We ran HSE on an ordered Cd0.8Hg0.2O(100) slab [C2/m, no. 12] (4.8 Å film) and found that its calculated min. direct gap is 1.346 eV.
We ran r²SCAN+SOC on CuAu5Sn4 [I4] (remark: doubtful: it includes the strain energy of another functional's geometry) and found that its heat of formation is -0.06 eV per atom.
When a LiMgCl2Br(010) slab [P21/m, no. 11] (5.6 Å film) is calculated with HSE, the γ_surf is 0.22 J m-2.
We ran GGA-PBEsol on a RbBr2Cl(010) slab [Cm, no. 8] (12.8 Å film) and found that its calculated min. direct gap is 2.078 eV.
When a P_S center (site 1 of 3) in HfPt2S3Se3 [P3m1, no. 156] (1 in 12) is calculated with HSE06+D3(BJ) (remark: doubtful), the M_tot per cell is 0.500 μB and the maximum spin magnetic moment on a single atom is 0.073 μB.
When Ti2VGe2 [P4/mbm, no. 127] is calculated with PBEsol+DMFT, the largest long-lived d-shell local moment in the paramagnetic state is 0.427 μB, the highest instantaneous on-site magnetic moment of the d electrons is 1.994 μB and the m*/m_band is 1.342.
When In6N3PAs2 [P31m, no. 157] is calculated with LDA (remark: doubtful: it includes the strain energy of another functional's geometry), the heat of formation is 0.02 eV per atom.
When a Co_Fe center (8-fold site) in Fe3Ni [P2/m, no. 10] (16.7% Co) is calculated with WC, the density of states within about 0.4 eV of the Fermi energy is 0.979 states/eV per atom, the spin polarization around the Fermi energy is -45.79 %, the M_tot per cell is 15.96 μB and the maximum spin magnetic moment on a single atom is 2.612 μB.
When a D024 TiNi3(0001) slab (18.5 Å film) is calculated with MEAM (force field), the γ_surf is 2.10 J m-2.
When a neutral V_C center in Hf2TiInC [P4/mmm, no. 123] (30-atom cell) is calculated with GGA-PBEsol, the density of states within about 0.4 eV of the Fermi energy is 0.748 states/eV per atom.
When Cl substituting for C in Ta2GaC MAX phase [P63/mmc] (1 in 8) is calculated with GGA-PBEsol, the substitutional energy is 4.82 eV.
We ran GGA-PBEsol on a MgZn2S3(100) slab [Cmc21, no. 36] (17.4 Å film) and found that its electron affinity (EA) is 3.69 eV.